* N at the Mo(110)/α-quartz SiO2(0001) coincidence interface with O-terminated SiO2, site of lowest segregation energy, one solute atom per 1.19 nm², near-coincidence match of 17:6 surface cells, in-plane rotation 4.7°, misfit accommodated by straining SiO2 -0.9% and -4.3%: r2SCAN (remark: an idealized interface, with no sites tried inside the SiO2; the partner has distorted) d_min(N-Mo) at the N solute 1.94 Å, d_min(N-O) at the N solute 2.53 Å, Bader charge on the N solute atom -1.44 e, atomic volume of the N solute (Voronoi) 10.5 Å^3